Simulation summary

compound; symmetry; case; theory; result
VNi5As; P4/mmm; -; r2SCAN; volume 12.0 Å³/atom
CdSnO3; R-3c; (0001) in-plane biaxial strain of +2%; r2SCAN; strain normal to the (0001) plane -1.880 %
ordered Sb2S0.5Se2.5; C2/m; (001) in-plane biaxial strain of -3.6%; HSE12s; density of states within about 0.2 eV of the Fermi level 0.144 states/eV per atom
UAg2; Cmcm; -; SevenNet-0 (machine-learned potential); formation energy 0.46 eV/atom
Pt2Ga; P63/mmc; -; LDA; density of states within about 0.2 eV of the Fermi level 0.320 states/eV per atom
LaRuAuGa2; P4/nmm; -; rVV10; volume 20.9 Å³/atom
LuNi4Ga2Al; R-3m; +0.5% biaxial strain in the (10-10) plane; r2SCAN; volume 13.8 Å³/atom
LaGaOSe2; P4/nmm; -; r2SCAN; hole mass (harmonic mean over directions) 0.507 m_e